First-principles data

crystal & symmetry & case & method & volume [Å³ per atom] \\
\hline
CaMg2AsSb & P3m1 & - & r2SCANh & 25.8 \\
barium thallium oxide (BaTl$_{2}$O$_{4}$) & Cmcm, no. 63 & +1.5% uniaxial strain along [001] & r2SCAN & 15.8 \\
ordered InP$_{0.25}$Sb$_{0.75}$ & I-42m, no. 121 & - & SOGGA & 31.7 \\
La$_{2}$W intermetallic & I4/mmm, no. 139 & - & rMS-RPBEl & 29.6 \\